At the HSE06 hybrid DFT level, AlIn2GaO6 (R3) (remark: doubtful: it includes the strain energy of another functional's geometry) shows an energy relative to the composition-weighted average of In3GaO6 and Al3GaO6 in their R3 forms of 52.56 meV atom⁻¹.